Simulation summary

Within r2SCAN+D3(BJ), hydrogen chloride in I4mm (at 1 gigapascals) (remark: doubtful) is found to have a lattice constant a of 3.700 Å and a change in volume of -9.995 %.